We ran transition-state theory on r²SCAN+rVV10 with PBEsol's prefactor on a lone Au adatom at a square-microfaceted A step on Rh(111) (remark: this method missed its lab check on barriers; the slab's magnetism may be an artefact; the prefactor is assumed, and may be tenfold off) and found that its push-out rate per path for descending the step at 25 °C is 0.089 s⁻¹, its push-out rate per path for descending the step at 100 °C is 39 s⁻¹, its push-out rate per path for descending the step at 250 °C is 39000 s⁻¹ and its push-out rate per path for descending the step at 400 °C is 1.8e+06 s⁻¹.
We ran PBEsol on HSE06 geometries on F on O's site next to Li on Ga's site in beta-Ga2O3 [C2/m] (charge 0, spin 1/2, on the Ga site with 4 O at a mean 1.84 Å and the O site with 3 Ga at a mean 1.91 Å, about C1 symmetry, nucleus: Ga with 4 O at 1.82 to 1.86 Å, 3.31 Å from the atom with the most spin) and found that its ⁶⁹Ga quadrupole coupling constant is 16.3 MHz and its ∫(ρ↑ − ρ↓) dV over the atom's Voronoi cell is -0.001 electrons.
When the reaction Cl* + H* → HCl(g) (recombinative desorption) at neighbouring atoms of two dimers in one row (Si-Cl and Si-H) on H-precovered Si0.25Ge0.75(001)-(2×1), reaction site excepted, under −3.0% epitaxial strain to match Si (in-plane supercell area 2.36 nm²) is calculated with rev-vdW-DF2//r²SCAN+rVV10 (remark: not checked against measurements; one random arrangement of the alloy), the reaction energy with products at infinite separation is 3.13 eV.
We ran r²SCAN+rVV10//rev-vdW-DF2 on the reaction Al(N(CH3)2)2(acac)* → Al(N(CH3)2)2* + acac* on Al-terminated NiAl(100) (acac: acetylacetonate) (remark: the same calculation in rev-vdW-DF2 missed its lab check; DFT didn't follow the whole path) and found that its forward barrier Ea,fwd, referenced to the adsorbed reactant is 1.31 eV and its transition-state energy relative to the gas-phase reactant is -3.15 eV.